Computed values

dielectric-dependent r2SCAN hybrid on r2SCAN geometries gives Ge-site Ni at a perfect (undissociated) screw dislocation in germanium in Fd3̄m (Burgers vector 1/2⟨110⟩, line along ⟨110⟩, core structure: glide set, reconstructed with a double period, one defect per 16.1 Å of line) (remark: the same calculation in r2SCAN missed its lab check in Si; an electronic state is unsure) a binding energy to the dislocation (positive if they attract, charge -1) of 0.96 eV.

HSE06 on r2SCAN geometries gives H interstitial at the perfect screw (0°) dislocation in gallium(III) arsenide in F4̄3m (Burgers vector 1/2⟨110⟩, line along ⟨110⟩, core structure: glide set, reconstructed with a double period, one defect per 16.0 Å of line) (remark: the same calculation in r2SCAN missed its lab check in Si) a binding energy to the dislocation (positive if they attract, charge +1) of 1.39 eV and a binding energy to the dislocation (positive if they attract, charge -1) of 1.55 eV.

DFT-r2SCAN gives P on Si's site at the Si core of the basal 90° Shockley partial in SiC in P63mc (4H polytype, Burgers vector 1/3⟨1-100⟩, line along ⟨11-20⟩, glide plane (0001), core structure: glide set, with the single-period reconstruction, one defect per 12.3 Å of line) (remark: this method missed its lab check in Si) a binding energy to the dislocation (positive if they attract, charge +1) of 0.61 eV.

HSE06 on r2SCAN geometries predicts that boron interstitial at the Lomer edge dislocation in carbon in Fd3̄m (Burgers vector 1/2⟨110⟩, line along ⟨110⟩, glide plane (001), core structure: 5/7 ring, one defect per 10.1 Å of line) (remark: the same calculation in r2SCAN missed its lab check in Si; the crystal between the cell's cores is strongly sheared) has a binding energy to the dislocation (positive if they attract, Fermi level 0.03 eV above the valence band) of 6.22 eV and a binding energy to the dislocation (positive if they attract, Fermi level 4.49 eV above the valence band) of 8.42 eV.

DFT-r2SCAN predicts that In-site Ge in the core of the 30° In-core Shockley partial in indium(III) phosphide in F4̄3m (Burgers vector 1/6⟨112⟩, line along ⟨110⟩, glide plane (111), core structure: glide set, with its core atoms paired along the line, one defect per 16.7 Å of line) (remark: this method missed its lab check in Si; includes the potential of a charged line, which depends on the cell) has a binding energy to the dislocation (positive if they attract, charge +1) of 0.93 eV.

HSE06 on r2SCAN geometries predicts that interstitial As at the perfect 60° dislocation in silicon in Fd3̄m (Burgers vector 1/2⟨110⟩, line along ⟨110⟩, glide plane (111), core structure: glide set, with a 5/7 ring and its core atoms paired along the line, one defect per 15.4 Å of line) (remark: the same calculation in r2SCAN missed its lab check) has a binding energy to the dislocation (positive if they attract, charge 0) of 2.81 eV and a binding energy to the dislocation (positive if they attract, charge -1) of 2.91 eV.

r2SCAN on PBEsol geometries predicts that substitutional Os on the W site at the 1/2⟨111⟩ 71° mixed dislocation in tungsten in Im3̄m (Burgers vector b = 1/2⟨111⟩, ξ = ⟨111⟩, glide on (110), linear defect density of 1 per 8.2 Å) (remark: this method missed its lab check) has a binding energy to the dislocation (positive if they attract) of 1.01 eV.

DFT-PBEsol predicts that Ta-site Sc at an edge dislocation with b ∥ ⟨100⟩ in tantalum metal in Im3̄m (b = ⟨100⟩, line direction ⟨011⟩, slip plane (011), defect spacing of 9.3 Å along the line) (remark: the same calculation in r2SCAN missed its lab check) has a binding energy to the dislocation (positive if they attract) of 1.43 eV.